Calculated properties

* CuNaO (space group I4/mmm), uniaxial [100] strain of +3%, laterally clamped: DFT-PBE strain energy 3.174 meV/atom, uniaxial stress (tension positive) 2.293 GPa
* wurtzite BP, +3% uniaxial strain parallel to [11-20]: DFT-PBE strain energy 12.12 meV/atom, uniaxial stress (tension positive) 10.88 GPa
* beta-BeO, +1% biaxial strain parallel to (001): Tersoff (force field) strain energy 2.582 meV/atom, mean in-plane normal stress in the tension-positive convention 4.747 GPa
* Mg2RbAsSe (space group I-4m2), -0.5% biaxial strain parallel to (001): PBEsol+D3 strain energy 0.329 meV/atom, mean in-plane normal stress in the tension-positive convention -0.347 GPa